According to r2SCAN meta-GGA, a Ga atom (bonded to 5 O; 3.55 Å from the defect) at interstitial H (charge +1; as a hydroxyl; nearest metals Zn at 2.4 Å, Zn at 2.5 Å, Zn at 2.6 Å, Ga at 2.6 Å and In at 2.6 Å) in a-InGaZnO4 cooled at a rate of 270 × 10¹² K/s (remark: not checked against measurements; a learned potential made the glass; without the cell's charged background, about 0.2 eV higher per unit of positive charge; with the core hole its sign may differ) has an initial-state Ga 1s core-level shift (CLS) from the mean Ga binding energy in the defect-free film of -0.05 eV and an initial-state Ga 1s core-level binding energy shift relative to the same atom in the defect-free structure of 0.06 eV.
At the r2SCAN meta-GGA level, a Ga atom (bonded to 5 O; to 4 O without the defect; 3.85 Å from the defect) at interstitial H (charge -1; as a hydroxyl; nearest metals Ga at 2.2 Å, Ga at 2.7 Å, Ga at 3.0 Å, Ga at 3.2 Å and Ga at 3.3 Å) in Ga2O3 (amorphous) (remark: not checked against measurements; a learned potential made the glass; metals trap two of the electrons, and in HSE06 such forms are almost never as stable as charge +1; includes a lasting rearrangement of the glass; without the cell's charged background, about 0.2 eV higher per unit of positive charge; with the core hole its sign may differ) shows an initial-state Ga 1s core-level shift (CLS) from the mean Ga binding energy in the defect-free film of -0.01 eV and an initial-state Ga 1s core-level binding energy shift relative to the same atom in the defect-free structure of -0.04 eV.